Crystal  Space group  Case  Theory  Remark  Result
Pd₅Si (palladium silicide)  Cmcm  neutral Pd vacancy (next to 12 Pd), cell size N_atoms = 36  HSE  -  electronic density of states near the Fermi level (within about 0.4 eV) 0.443 states/eV per atom
Hf₆Sb₂As  -  slab model of the (101̄0) surface, ~13 Å thick, indexed on the ordered crystal's axes, outermost Hf replaced by Nb  HSE  -  work function 4.0 eV
NaCoNi₂O₆ (sodium cobalt nickel oxide)  C2/m  (010) facet, film 12.5 angstroms in thickness  LDA+U  -  E_vac − E_CBM 5.3 eV
TiSnPtS₆ (titanium tin platinum sulfide)  Cm  two-dimensional structure, number of layers: 2  HSE  doubtful  valence band maximum below the vacuum level 6.7 eV